DFT results

Task: estimate the HSE06 result for monoclinic Cd3 Mg1 S1 Se3 [Cm, No. 8].
Answer: calculated energy gap 2.01 eV